r²SCAN predicts that a Li-for-Be substitution (Li_{Be}) in BeP2 (beryllium diphosphide) (space group P4_12_12, #92) (1-in-16 replacement) (remark: doubtful) has a total magnetic moment per cell of 0.333 Bohr magnetons and a largest local magnetic moment (spin contribution) of 0.049 Bohr magnetons.
GGA-PBEsol gives the (110) surface plane of HfV2O6 (space group C2/m, #12) (6.5 Å thick film) a surface energy of 0.59 J/m2.
GGA-PBEsol predicts that the (11-20) surface plane of LaPdP (space group P6_3/mmc, #194) (8.5 Å thick film) has an E_vac − E_CBM of 3.23 eV.
AM05 gives MgCu2GeSe4 (space group I-42m, #121) a calculated gap between the highest occupied and lowest unoccupied levels of 0.104 eV.